Calculated properties

CdZnS$_{2}$ (space group P3m1), +1% uniaxial strain along [0001]
functional: HSE06@PBE
calculated band gap: 2.4 eV